* zinc(II) oxide (space group P6_3mc), wurtzite structure, in hydrostatic tension: r²SCAN distance between the Zn-O neighbours that the load stretches most (at 10% mean linear strain) 2.182 Å, distance between the Zn-O neighbours that the load stretches most (at 10.2% mean linear strain) 2.241 Å